Calculations on GeS3 (space group C2, no. 5) with r2SCAN+rVV10 yield a formation energy of -0.28 eV per atom. Calculations on In2TeSe5 (space group P3m1, no. 156) with r2SCAN+rVV10 yield a formation energy of -0.42 eV per atom. With r2SCAN, we obtain for Sr3LaWN5 (space group P2_1/m, no. 11) a formation energy of -1.01 eV per atom. Calculations on ScAlP (space group Immm, no. 71) with r2SCAN+rVV10 yield a formation energy of -1.09 eV per atom. With r2SCAN, we obtain for Ca3RuO5 (space group P-1, no. 2) a formation energy of -2.53 eV per atom. Calculations on LaGeNbSe5 (space group P1) with r2SCAN+rVV10 yield a formation energy of -1.16 eV per atom. With r2SCAN, we obtain for MnIrGa (space group P6_3/mmc, no. 194) a formation energy of -0.45 eV per atom. With r2SCAN, we obtain for TiNb5Mn9Sn5 (space group I-4, no. 82) a formation energy of -0.12 eV per atom. With r2SCAN, we obtain for YCoSi2 (space group Cmcm, no. 63) a formation energy of -0.75 eV per atom. With PBEsol, we obtain for VCuSi2 (space group P4/nmm, no. 129) a formation energy of -0.41 eV per atom. Calculations on Fe6AlSn (space group P-6m2, no. 187) with r2SCAN yield a formation energy of -0.01 eV per atom. Calculations on Cr3Sb (space group Pm-3n, no. 223) with r2SCAN yield a formation energy of 0.15 eV per atom. With r2SCAN+U, we obtain for CoRh3O6 (space group I4_1/amd, no. 141) a formation energy of -1.04 eV per atom. With r2SCAN+U+rVV10, we obtain for Co2B6O9F3(NO3) (space group R-3, no. 148) a formation energy of -2.17 eV per atom. With r2SCAN+rVV10, we obtain for Mg3SnP2Se2 (space group P3m1, no. 156) a formation energy of -0.83 eV per atom. Calculations on AgFe2F8 (space group Pmna, no. 53) with r2SCAN+U yield a formation energy of -2.22 eV per atom. Calculations on GeV2O7 (space group Pa-3, no. 205) with r2SCAN+rVV10 yield a formation energy of -2.28 eV per atom. With LAK, we obtain for Cs2RbK6P3 (space group Pmmn, no. 59) a formation energy of -0.32 eV per atom. Calculations on Ba2MnF7 (space group C2/c, no. 15) with r2SCAN+U yield a formation energy of -3.64 eV per atom. With r2SCAN+rVV10, we obtain for GeSeS (space group Cc) a formation energy of -0.34 eV per atom. Calculations on P2O2Te (space group C2/c, no. 15) with r2SCAN+rVV10 yield a formation energy of -1.04 eV per atom. Calculations on TiC6 (space group P6/mmm, no. 191) with r2SCAN yield a formation energy of 0.11 eV per atom. Calculations on Cr3OsO6F2 (space group Immm, no. 71) with r2SCAN+rVV10 yield a formation energy of -2.22 eV per atom. Calculations on La3NiBSe7 (space group P6_3, no. 173) with r2SCAN yield a formation energy of -1.56 eV per atom. Calculations on LuMoO3 (space group P-1, no. 2) with r2SCAN yield a formation energy of -2.78 eV per atom. Calculations on BaMoS3 (space group P-1, no. 2) with r2SCAN yield a formation energy of -1.47 eV per atom. Calculations on Zr3O (space group C2/m, no. 12) with r2SCAN yield a formation energy of -1.48 eV per atom. With r2SCAN, we obtain for MgFeCo2 (space group R3m, no. 160) a formation energy of 0.09 eV per atom. With r2SCAN+rVV10, we obtain for SbSiSe4 (space group P-1) a formation energy of -0.34 eV per atom. With r2SCAN, we obtain for Ga2O3 (gallium oxide) (space group C2/m, no. 12) a formation energy of -1.88 eV per atom. Measurements on Ga2O3 (monoclinic, C2/m) find a formation enthalpy of -1089.1 kJ/mol, or -2.2576 eV/atom (298 K). Calculations on NaMo(PO4)F (space group C2/c, no. 15) with r2SCAN yield a formation energy of -2.36 eV per atom. Calculations on K2Ba2SCl4 (space group C2/m, no. 12) with r2SCAN yield a formation energy of -2.44 eV per atom.